First-principles data

Calculations on acetone adsorbed on bare (110) face of molybdenum (supercell area of 1.12 nm²) with r2SCAN+rVV10 (remark: the adsorbed molecule has a nearly broken bond) yield a shortest distance from the molecule's C to the surface's Mo of 2.17 Å, a shortest distance from the molecule's O to the surface's Mo of 2.14 Å, an elongation of the molecule's most stretched C-O bond on adsorption of 21 % and a net Bader charge of the adsorbed molecule of -0.93 e.